Crystal; Space group; Case; Functional; Net magnetic moment [μB/atom]; observed
CoFe; C2/m, no. 12; -; DFT-PBE; 2.19; CoFe (Pm-3m): saturation moment per atom 2.4 μB (nearly complete atomic order)
Fe2PtPd; Pmmm, no. 47; -; DFT-PBE; 1.65; -
Fe4Ni; Fmmm, no. 69; -; DFT-r2SCAN; 2.29; Fe0.8Ni0.2 (alloy): saturation moment per atom 2.22 μB
Ni3Ga; Pm-3m; (111) surface, 4.1 Å film; DFT-PBE; 0.28; -